Calculated properties

InGaAl₂N₄ [Pm], neutral N vacancy defect (site 3 of 8), 32-atom simulation cell, with respect to the elemental phases by DFT (r2SCAN) -> E_form 4.85 eV
SiP₂O₇ [P2₁/c], neutral O vacancy defect (site 3 of 4), 40-atom simulation cell, with respect to the elemental phases by r2SCAN+D3(BJ)-ATM -> E_form 4.83 eV
Pt2Cu3 [Pm], neutral Pt-on-Cu antisite (site 1 of 6), 30-atom cell, Cu-rich by SevenNet-0 (machine-learned potential) -> E_form -0.19 eV
KBiSe₂ [R3m], neutral Bi vacancy defect, 28-atom simulation cell, with respect to the elemental phases by DFT (PBEsol) -> E_form 4.30 eV